First-principles data

| Compound | Case | Theory | Remark | Segregation energy from a substitutional site in bulk Rh (negative if bound) [eV] |
|---|---|---|---|---|
| S impurity at the Σ9 (221)[1-10] symmetric tilt grain boundary in face-centered cubic Rh | substituting on the most compressed Rh site, one solute atom per 0.87 nm² | DFT-r2SCAN | this method missed its lab check | -0.08 |